formula	symmetry	system	theory	remark	result
monoclinic Au2CdSnS3Se	Cm, no. 8	-	PET-MAD-S 1.6 (machine-learned potential)	-	lowest ω_opt(Γ) (< 0 if imaginary) 31.21 1/cm
AlGa4NPAs3	Cm	-	PET-OMat-S (machine-learned potential)	-	bulk modulus K 73 GPa
monoclinic ZrNiSi (zirconium nickel silicide)	C2/m, no. 12	-	r2SCAN meta-GGA	-	average volume per atom 14.9 A^3/atom
cubic ZrPdGe (zirconium palladium germanide)	F-43m, no. 216	on the lattice of TiPdGe	DFT (PBEsol)	doubtful	ε(0) 20.6
CsICl2	P63/mmc	on the lattice of RbICl2	r2SCAN meta-GGA	-	average nearest-neighbor distance ⟨dNN⟩ 2.744 Å; mean bond length between the Cs site and its 6 nearest neighbours 3.332 Å
hexagonal V6CoSe2 (vanadium cobalt selenide)	P-62m, no. 189	-	MACE-MPA-0 (machine-learned potential)	-	average volume per atom 13.2 A^3/atom
triclinic Lu3ScS8 (lutetium scandium sulfide)	P1, no. 1	-	r2SCAN meta-GGA	-	lowest ω_opt(Γ) (< 0 if imaginary) 67.12 1/cm; ε∞ (isotropic average) 6.857; isotropically averaged refractive index n(λ → ∞) 2.619
triclinic K3ZnF6 (potassium zinc fluoride)	P-1, no. 2	-3% biaxial strain in the (001) plane	HSE06 hybrid DFT	doubtful: a missing or small moment may come from starting with too little spin, or none	theoretical electronic band gap 0.00 eV
rhombohedral KPbSeI	R3m, no. 160	-	PET-MAD-S 1.6 (machine-learned potential)	-	isotropic shear modulus μ (Hill approximation) 12.48 GPa; Young's modulus E in the Hill approximation 31.87 GPa; elastic stiffness coefficient c11 40.08 GPa; elastic stiffness coefficient c12 13.96 GPa; elastic stiffness coefficient c13 17.28 GPa; elastic stiffness coefficient c33 36.62 GPa
orthorhombic Al3SbSe2	Immm, no. 71	at 0.5 GPa	MS0	-	density of states within about 0.2 eV of the Fermi energy 0.273 states/eV per atom
rhombohedral Pb2Hg2Se3Te	R3m, no. 160	-	PBEsol+D3	without LO-TO splitting	highest phonon wavenumber at q = 0 (without LO–TO splitting) 183 1/cm
rhombohedral YInCu2O4 (yttrium indium copper oxide)	R-3m, no. 166	1 + 1 superlattice	PET-OMat-S (machine-learned potential)	-	bulk modulus K 118 GPa